First-principles data

[B3LYP-D4/C-PCM with no outer waters] [As(H₂SiO₄)(OH)₂]− in water, trigonal pyramidal, singlet, ligand bound by 1 O, protonated at O ×2; ligand, in any protonation state: silicate: As-O(ligand) coordination bond length = 1.805 Å, shortest bond distance r(As–OH) = 1.798 Å, longest As–O(hydroxo) distance = 1.843 Å
[r2SCAN+rVV10 on r2SCAN geometries] reconstructed variant of F-bearing amorphous Al₂O₃, one impact of a neutral 15 eV Ar atom, incident along the surface normal, impact point 0.1 Å from the centre of the widest gap among the topmost atoms, path 0.39 Å from Al at 1.4 Å below the top and 1.55 Å from O at 0.9 Å below the top, substrate at 0 K, snapshot at maximum force on the projectile (remark: not checked against measurements; one trajectory, not a mean; a learned potential made the glass): E_pot relative to the resting slab plus the isolated projectile = 9.02 eV
[HSE06 ΔSCF on r2SCAN+rVV10 geometries] alpha-quartz SiO₂(0001) bearing 9.7 geminal silanol groups per square nanometer, C atom (in C2H6In; bonded to 3 H and In; one of 2 alike) of the adsorbed product of the step O-H* + InMe3 → O-InMe2* + CH4, adsorbate coverage of 0.70 per nm² (remark: not checked against measurements; the product may have lower forms): ΔEB(C 1s) relative to gas-phase TMIn (C bound to 3 H and In) = 0.06 eV
[HISS] Ga on Si's site near the interface of Si3N4 on the polar faces of Al0.25Ga0.75N, 5.0 Å into the amorphous Si3N4 from interface 2, the N face, (000-1), of Al0.25Ga0.75N against Si3N4, at a site bonded to 4 N, Fermi level at the VBM of Al0.25Ga0.75N, against α-Ga and Si (remark: one site in one model; a hybrid's energy for a metal is a doubtful reference; not checked against measurements): formation energy (q = 0) = 2.16 eV, formation energy (q = -1) = 4.88 eV
[r2SCAN ΔSCF on r2SCAN+rVV10 geometries] hydroxylated β-Ga2O3(010), with 5.8 terminal OH and 5.8 bridging OH per nm², O atom (in CH3O; bonded to C, and to Ga of the surface; accepting an H bond from O) of the adsorbed product of the step OH* + MeOH → OMe* + H2O, coverage 0.73 per nm² (remark: its lab check passed, but had no case like this; the product may have lower forms): binding energy Eb of the oxygen 1s level with respect to the vacuum level of the surface without adsorbates (calibrated to one measured line) = 536.21 eV, O 1s binding energy shift relative to the substrate peak = 0.47 eV, O 1s CLS in the initial-state approximation, relative to the substrate peak = -0.26 eV, O 1s final-state shift vs. the substrate line = 0.73 eV
[HSE06] monoclinic HfO₂ (space group P2₁/c, No. 14), defect pair of a S substitutional on O and a Ta substitutional on Hf, charge -1, spin 1, on the O site with 3 Hf at a mean 2.08 Å, about C1 symmetry, nucleus: O with 3 Hf at 2.12 to 2.24 Å and 1 Ta at 2.16 Å, 2.16 Å from the atom with the most spin: ¹⁷O principal hyperfine coupling constant (smallest in magnitude) = 0.84 MHz, principal component of A(¹⁷O) with the second-largest magnitude = 4.65 MHz, oxygen-17 hyperfine interaction tensor eigenvalue farthest from zero = -5.23 MHz, core spin-polarisation contribution to A_iso(¹⁷O) = 1.72 MHz
[HSE06 on r2SCAN geometries] InGaZnO₄ in the amorphous phase, O atom (bonded to 1 In and 2 Ga; 3.76 Å from the defect) at an O vacancy with one H 2.7 Å away (charge -1; as H on metal; the missing O was bonded to 1 In and 2 Zn; the metals nearest to the vacant site are Zn at 1.2 Å, Zn at 1.8 Å, In at 2.3 Å, Ga at 2.9 Å and Ga at 2.9 Å) (remark: such values missed their lab check; a learned potential made the glass; metals trap two of the electrons, and in HSE06 such forms are almost never as stable as charge +1): ¹⁷O QCC (C_Q) = 4.82 MHz
[PBEsol] gallium-doped tetragonal ZrO₂ (space group P42/nmc) with Ga on 6.25% of its cation sites and compensating vacancies on 1.56% of its O sites, εxx = εyy = +1% referred to the polar phase's (111) plane, this phase's own lowest-energy orientation, one SQS realization, Zr₃₀Ga₂O₆₃ (remark: the same calculation in r2SCAN+rVV10 missed its lab check): energy above the polar Pca2_1 film = 1.6 meV per formula unit
[G0W0@ωB97X-D3(BJ)//ωB97X-D3(BJ)] gaseous Co(CO)(NO)(PH3), name: carbonyl(nitrosyl)(phosphine)cobalt (remark: not checked against measurements; spin-contaminated): BE of occupied level 7 (levels counted from the highest, degeneracies grouped) = 8.7 eV, BE of occupied level 8 (levels counted from the highest, degeneracies grouped) = 8.8 eV, BE of occupied level 9 (levels counted from the highest, degeneracies grouped) = 9.1 eV, BE of occupied level 10 (levels counted from the highest, degeneracies grouped) = 9.7 eV, BE of occupied level 11 (levels counted from the highest, degeneracies grouped) = 12.2 eV, BE of occupied level 12 (levels counted from the highest, degeneracies grouped) = 12.4 eV
[r2SCAN ΔSCF on r2SCAN+rVV10 geometries] Mo(110) with half a monolayer of O adsorbed at three-fold hollows in a (2×1) pattern, C atom (in C9H24N3Zr; bonded to 2 H, N, C and Zr) of reacted Zr(NEtMe)4 (split into C9H24N3Zr (on Mo and O) and C3H8N (on Mo)), adsorbate coverage of 0.55 per nm² (remark: its lab check passed, but had no case like this; other products may be lower): binding energy of the C 1s photoemission line (zero at the Fermi level, calibrated using one measured line) = 285.92 eV
[LC-ωPBE-D3(BJ)/SMD//B3LYP-D4] reaction of H₃O⁺(aq) with the GeO₂ model cluster Ge(OGeH₃)₂(OH)-OGeH₃ that hydrolyzes the Ge–O bond, 3 additional explicit H₂O, etchant at 1 mol L⁻¹, associative reaction path (remark: this method missed its lab check; probably too high, as the hydronium must stay beside the bond): ΔG(separated reactants → Ge-O cleavage TS3) at 25 °C = 50.4 kJ mol⁻¹, G(product complex) − G(separated reactants) at 25 °C = 26.0 kJ mol⁻¹
[HSE06] Ge-I, defect pair of a substitutional B atom and a substitutional N atom, total magnetic moment 2 μB for q = -2 and 1 μB for q = -3 (remark: one charge is never the lowest (negative U); the spin is unsure; a lower electronic state was found; it has rearranged away from the named sites; the pair isn't bound at some charges; from an extrapolated curve; such barriers missed their lab check, and real ones can be far lower): classical thermal barrier for electron capture from the 1D configuration-coordinate model, starting charge state -2 = 0.00 eV, classical barrier for hole capture at charge state -3 (configuration-coordinate diagram) = 0.30 eV
[PBEsol] Mn/Rh(111) (single adatom, B step, triangular microfacet) (remark: the same calculation in r2SCAN+rVV10 missed its lab check on metal adatoms): adsorption energy at the step foot, relative to the free atom (negative = bound) = -4.738 eV
[TASK on r2SCAN geometries] cubic SrTiO₃:Y (Pm-3m) with Y_Sr on 3.7% of Sr sites, 6.2×10²⁰ cm⁻³, neutral dopants arranged periodically, fixed undoped r2SCAN cell, without spin-orbit interaction (remark: the same calculation in HSE06 missed its lab check; forms that distort the whole host were lower): calculated energy gap change due to doping, between the band edges of host character = 0.071 eV
[DD-r2SCAN] beta-Si₃N₄, defect pair of an Al substitutional on Si and a vacancy on the N sublattice, N site surrounded by 3 Si atoms averaging 1.73 Å away, m_tot(q = +2) = 0 μB, m_tot(q = +1) = 1 μB (remark: one charge is never the lowest (negative U); such values missed their lab check): FWHM at 0 K of the luminescence from electron capture by a centre of charge +2 = 0.66 eV
[rev-vdW-DF2] CH3CO adsorbed on Ir(100) (remark: this method missed its lab check): E_f [CH₄(g)/H₂O(g)/H₂(g) reference] = 1.01 eV
[optB88-vdW//rev-vdW-DF2] the reaction Hf(CH3O)(CH3)* → Hf(CH3O)* + CH3* on Hf/N-terminated HfN(100) (remark: this method puts whole depositions too far uphill): reaction energy at infinite separation of the adsorbed species = 0.94 eV
[ωB97M-V/SMD//B3LYP-D4] Ge(GeH₃)(SiH₃)₂-H + H₂O₂ reaction (aqueous Ge-H oxidation, cluster model of SiGe), one-step oxidation, [etchant] = 1 M, 3 extra explicit H2O (remark: this method missed its lab check): electronic energy change on forming the reactant complex from the isolated reactants = -23.9 kJ mol⁻¹, product complex (PC) electronic energy relative to infinitely separated reactants = -386.1 kJ mol⁻¹
[HISS] interstitial O near the interface of SiO₂ on Si₀.₅Ge₀.₅(001) strained to Si, depth 0.8 Å in Si₀.₅Ge₀.₅ (interface 2), 2-fold Si coordination for q = 0, 2-fold for q = -2 (remark: one site in one model; one charge is only metastable; its rebonding leaves an atom further out short of a bond; not converged with the cell's size; its depth differs with its charge; the same calculation in HSE06 missed its lab check): Fermi level position above the Si₀.₅Ge₀.₅ VBM where the stable charge state changes between 0 and -1 = 3.04 eV, Fermi level position above the Si₀.₅Ge₀.₅ VBM where the stable charge state changes between 0 and -2 = 2.06 eV
[HSE06 on r2SCAN geometries] cubic Si (space group Fd3̄m, No. 227), tantalum on the silicon site at the undissociated screw dislocation, Burgers vector 1/2⟨110⟩, line along ⟨110⟩, core structure: glide set, reconstructed with a double period, one defect per 15.4 Å of line (remark: the same calculation in r2SCAN missed its lab check): binding energy to the dislocation (positive = attractive) at a Fermi level 0.22 eV above the VBM = 1.56 eV, binding energy to the dislocation (positive = attractive) at a Fermi level 0.95 eV above the VBM = 1.60 eV
[r2SCAN] Ni2Al3 (space group P-3m1), N migration by the interstitial mechanism (remark: not checked against measurements; the lowest interstitial has a host atom off its site, which may take a high barrier to reach; in the undisturbed crystal it would dissolve less, bind to vacancies more strongly and perhaps move faster; one hop wasn't confirmed by a DFT saddle, so a barrier may be higher; reaching this path from the most stable site may cost more): migration energy for three-dimensional diffusion excluding zero-point energy = 2.05 eV, ZPE-corrected migration barrier for 3D diffusion = 2.04 eV
[PBEsol] cluster of 5 Mn atoms on the bare ZrN(100) surface, without surface reaction (remark: the same calculation in r2SCAN+rVV10 missed its lab check): ΔE(upright or heaped − flat-lying) = -1.21 eV
[r2SCAN] In-Ga-O in the amorphous phase (In:Ga at. ratio 2:1), In atom (bonded to 6 O; 3.98 Å from the defect) at an O vacancy holding one H (charge +1; as H on metal; the missing O was bonded to 4 In; nearest metals In at 2.1 Å, In at 2.1 Å, In at 2.4 Å, In at 2.5 Å and Ga at 3.4 Å) (remark: such values missed their lab check, which had only other elements; a learned potential made the glass): nuclear quadrupole interaction constant C_Q(¹¹⁵In) = -237 MHz, EFG asymmetry parameter η = 0.46
[TASK] nitrogen vacancy near the interface of (11̄00)-oriented GaN with Si₃N₄, d = 3.5 Å from interface 2 into a-Si₃N₄, local coordination 3 × Si (remark: one site in one model; one charge is only metastable; the same calculation in HSE06 missed its lab check): Fermi level position above the GaN VBM where the stable charge state changes between +1 and 0 = 3.23 eV
[LAK ΔSCF on r2SCAN geometries] amorphous In2O3, In atom (with a share of the trapped electrons; neighbours O at 2.11, 2.15, 2.24 and 2.38 Å; nearest metal In at 3.15 Å; 2.01 Å from the defect) at an O vacancy (charge 0; the missing O was bonded to 4 In; nearest metals In at 2.0 Å, In at 2.1 Å, In at 2.3 Å, In at 2.8 Å and In at 3.4 Å) (remark: not checked against measurements; a learned potential made the glass; the structure isn't a minimum in HSE06; it may ionize in a larger cell): In 3d chemical shift in binding energy, referenced to the average of all In sites in the defect-free film = -0.17 eV
[r2SCAN+rVV10] single Nb atom on free-standing graphene with a double vacancy in its 555-777 reconstruction, at the saddle point for penetration through the sheet (remark: the spin state depends on the k-mesh): Hirshfeld moment on Nb = 0.90 μ_B, total spin moment of the cell = 1.06 μ_B
[vdW-DF2] dicobalt hexacarbonyl tert-butylacetylene adsorbed on bare TiN(111), ending in Ti, associative (non-dissociative) adsorption at 0.68 nm⁻² (remark: partly dissociated, with a bond stretched by over 18%; at best metastable, as a reacted form is lower in r2SCAN+rVV10): d_min(Co_ads-Ti_surf) = 2.63 Å
[PW6B95-D3(BJ)//ωB97X-D3(BJ)] the gas-phase addition CrO2Cl2 + BCl3 → CrO(BCl2O)Cl3 (remark: not checked against measurements; part of the path wasn't followed, so the barrier may be higher): ΔHTS (298 K, singlet, step 1 of 2, vs. separated reactants) = 49.7 kJ mol⁻¹
[rev-vdW-DF2] pristine (101̄0) surface of wurtzite ZnO, ordered monolayer of the carboxylic acid C8H8O2 (R-COOH → RCOO* + H*, R = benzyl, H* on a surface anion), 2-molecule cell, 2.39 molecules/nm² (remark: this kind of calculation missed its lab check; such changes were mostly too negative): WF shift vs. uncoated substrate (flat-band vacuum-level step) = -1.14 eV
[RPBE on r2SCAN+rVV10 geometries] Ru/o-HfO₂/Ru stack in short circuit ((111)-oriented Pca2_1 film, (0001)-oriented metal), 6 cation planes thick, hcp Ru strained to fit the film, abrupt single-domain model, polarization counted from cubic fluorite, with 1/2 O added and 1/2 H added for each outermost cation at its top interface, at the bottom electrode (remark: the same calculation in r2SCAN+rVV10 missed its lab check; includes any change in the interface's bonding): n-type SBH difference between polarization states (away from minus toward the electrode) = -0.17 eV
[RPBE at r2SCAN's lattice] wurtzite GaN, defect pair of a P substitutional on N and a P substitutional on N, charge +2, Cs symmetry, local vibrational mode: the 3rd highest of 4, in a phonon gap (remark: its lab check passed, but had no case like this): harmonic frequency ω = 439 cm-1
[PBEsol] Fe_n cluster (n = 6) adsorbed on a 1T-phase PtSe₂ monolayer, most stable cluster geometry obtained, surface reaction not included (remark: the same calculation in r2SCAN+rVV10 missed its lab check; a larger cell may hold a lower, longer shape; rests on an intact structure that is metastable against reacting with the surface): cluster binding energy per atom vs. separated adatoms on the surface (positive = bound) = 0.94 eV, energy to remove one atom from the cluster as an isolated adatom = 1.43 eV, E/atom above the bulk metal = 1.89 eV, E_bind per atom, free-atom reference (positive = stable) = 3.77 eV, ΔE of fission into supported clusters of size 3 and 3 = 2.28 eV